DFT results

[HSE06 on r2SCAN geometries] SiGe (F-43m) with N on 6.25% of the Si sites (1.5×10²¹ cm⁻³), ordered alloy, periodic array of neutral dopants, at the undoped r2SCAN lattice, no spin-orbit coupling (remark: not checked against measurements; its carriers are neither clearly free nor bound): CB velocity ratio (doped/undoped, corrected for zone folding, at the EF expected for 1 e⁻ per dopant) = 0.87, conduction-band spectral weight after unfolding, at the energy one electron per impurity atom would reach = 68 %, N character of the conduction band at the Fermi level corresponding to one electron per dopant = 7.3 %, replaced-atom character of the undoped conduction band at the energy corresponding to a filling of one electron per dopant = 3.0 %
[DFT-LDA] wurtzite GaN with Sc on 8.33% of the cation sites, (0001) film at +2% biaxial strain, one quasi-random Ga44Sc4N48 cell, uniform polarization reversal through the layered hexagonal structure: ferroelectric polarization Ps along c, half of the total reversal 2P_s = 124.5 μC/cm²
[scalar-relativistic CCSD(T)] N + Lu system (two neutral atoms in free space), energies in the center-of-mass system, collision at zero impact parameter, lowest state found (remark: not checked against measurements): turning-point distance for a collision energy of 100 eV = 0.844 Å, turning-point distance for a collision energy of 300 eV = 0.653 Å, turning-point distance for a collision energy of 1000 eV = 0.4533 Å, turning-point distance for a collision energy of 3000 eV = 0.3047 Å
[transition-state theory on HSE06-D3(BJ)//r2SCAN+rVV10] Si0.5Ge0.5(100)-(2×1), with one H on each dimer atom, reaction Si-H* + AlMe3 → Si-AlMe2* + CH4 (ligand exchange on a hydrogen-ended surface), 1.22 nm² cell (remark: not checked against measurements; one random arrangement of the alloy): log k (base 10, s⁻¹) referenced to the adsorbed state, T = 300 °C = 4.3, log k (base 10, s⁻¹) referenced to the adsorbed state, T = 400 °C = 5.5